First-principles data

With DFT-r2SCAN, we obtain for (111) cleavage through a layer of substitutional Sb on Al sites in aluminium (space group Fm$\bar{3}$m, cubic) (Sb coverage 3.63 atoms nm⁻² or 1 per 4 primitive 1×1 cells, no net cell charge, cleavage through a 2.30 Å interlayer gap) a rigid decohesion energy at an opening of 0.25 Å of 0.097 J/m^2, a rigid decohesion energy at an opening of 0.45 Å of 0.270 J/m^2, a rigid decohesion energy at an opening of 0.65 Å of 0.451 J/m^2, a rigid decohesion energy at an opening of 0.9 Å of 0.648 J/m^2, a rigid decohesion energy at an opening of 1.4 Å of 0.938 J/m^2 and a rigid decohesion energy at an opening of 2.2 Å of 1.192 J/m^2.